Ba2PuSbO6 (I4/m) by r2SCAN shifted to the HSE06 gap → calculated offset of the absorption onset above the band gap 0.10 eV, photon energy hν at the 10 per micron onset of direct absorption 2.92 eV, α_direct at λ = 589 nm 0.00 per μm, ideal solar cell efficiency η (thickness L = 0.5 μm, direct absorption) 7.3 %
CaThN2 (I4_1/amd) by r2SCAN shifted to the HSE06 gap → calculated offset of the absorption onset above the band gap 0.50 eV, photon energy hν at the 10 per micron onset of direct absorption 2.88 eV, α_direct at λ = 589 nm 0.92 per μm, ideal solar cell efficiency η (thickness L = 0.5 μm, direct absorption) 16.1 %